Computed values

| Formula | Symmetry | System | Theory | Remark | Result |
|---|---|---|---|---|---|
| gas-phase reaction In(acac) + H2O → In(OH) + Hacac | - | acac: acetylacetonato | ωB97M-V//PBE0-D3(BJ) | not checked against measurements | reaction enthalpy at 298 K 72.9 kJ/mol; Gibbs energy of reaction at 298 K and 1 bar 65 kJ/mol; Gibbs energy of reaction at 500 K and 1 bar 58 kJ/mol; Gibbs energy of reaction at 700 K and 1 bar 52 kJ/mol |
| reactant complex of the gas-phase oxidative addition CoCp(CO) + SiH2Cl2 → Co(SiH2Cl)CpCl(CO) | - | spin multiplicity 3 | ωB97X-D3(BJ) (ωB97X-V for some structures) | - | entropy at 298 K and 1 bar relative to the separated reactants -143.6 J/(mol K) |
| aqueous-phase peracetic acid oxidation of the Ge-Si bond in a GeHF2-SiH3 cluster representing SiGe | - | stepwise oxidation mechanism, 3 additional explicit waters, etchant concentration 1 mol/L | ωB97M-V/SMD//B3LYP-D4 | this method missed its lab check; in ωB97M-V/SMD it lies below a neighboring minimum, so is no barrier from that side | Gibbs energy of the first transition state relative to the separated reactants (Si-O forms and H transfer, 25 °C) 66.8 kJ/mol |
| CH2CCHC(CH2)OH* → CH2CCHC(CH2)O* + H* on the Sc/Si-terminated ScSi(010) surface (lattice constants c < a < b) | - | - | RPBE//rev-vdW-DF2 | not checked against measurements | reaction energy (each species adsorbed separately) -1.09 eV |
| SiCl2CH2CHCH2 on Co/Si-terminated CoSi(100) | - | - | RPBE//rev-vdW-DF2 | the same calculation in rev-vdW-DF2 missed its lab check | formation energy (against CH4(g), SiH4(g), HCl(g) and H2(g)) 0.80 eV |
| gaseous InMe3(PMe3) | - | name: trimethyl(trimethylphosphine)indium | PBE0-D3(BJ)//ωB97X-D3(BJ) | not checked against measurements; the ion is at best metastable | anion vertical detachment energy (the anion is in loosely held pieces) 1.13 eV |
| gas-phase dissociative electron attachment e⁻ + Mg(OMe) → Mg + OCH3⁻ | - | - | r2SCAN-D4//ωB97X-D3(BJ) | not checked against measurements | thermochemical threshold energy at 0 K 1.18 eV |
| IGZO | #160 | Mg_i defect | HSE06 | - | distance from the Mg atom to its nearest neighbour, O (charge +2) 2.03 Å |